rev-vdW-DF2 gives SiH3Cl adsorbed on Si-terminated Mo3Si(110) precovered with 3.0 CO per nm² (1.35 nm² cell) a shortest Si-Mo distance (adsorbate Si, surface Mo) of 2.61 Å, a shortest silicon-silicon bond from adsorbate to surface of 2.74 Å, a shortest H-Mo distance (adsorbate H, surface Mo) of 1.82 Å, a largest Si-H bond length inside the adsorbate of 1.71 Å and a d_Si–Cl of the adsorbed species of 2.12 Å.